At the LDA level, Sc<sub>6</sub>SnGeN in F-43m (remark: doubtful: it includes the strain energy of another functional's geometry) shows a ΔE<sub>f</sub> of -1.04 eV atom⁻¹.
At the rev-vdW-DF2 level, HfSn<sub>2</sub>S<sub>6</sub> in P-31m shows a ΔE<sub>f</sub> of -0.85 eV atom⁻¹.
According to LAK, BaMgAg<sub>2</sub>V<sub>2</sub>O<sub>8</sub> in P-3 (remark: doubtful: it includes the strain energy of another functional's geometry) has a ΔE<sub>f</sub> of -2.45 eV atom⁻¹.
According to optB88-vdW, Nb<sub>3</sub>Cr in P6<sub>3</sub>/mmc (remark: doubtful: it includes the strain energy of another functional's geometry) has a ΔE<sub>f</sub> of 0.17 eV atom⁻¹.
According to MS0, Ag2Cr2O7 in C2/m (remark: doubtful: it includes the strain energy of another functional's geometry) has a ΔE<sub>f</sub> of -1.25 eV atom⁻¹. In experiments on Ag2Cr2O7 (P-1), the formation enthalpy is -1218 kJ/mol, or -1.148 eV/atom (298 K).
According to r2SCAN, niobium dioxide (NbO<sub>2</sub>) in Pbca has a ΔE<sub>f</sub> of -2.72 eV atom⁻¹. In experiments on NbO2 (α, I41/a), the formation enthalpy is -795.3 kJ/mol (298 K).
According to HSE06, MoMnFeGa in F-43m has a ΔE<sub>f</sub> of 0.59 eV atom⁻¹.
According to r2SCAN, Sr4HgPb2 in R-3m has a ΔE<sub>f</sub> of -0.72 eV atom⁻¹.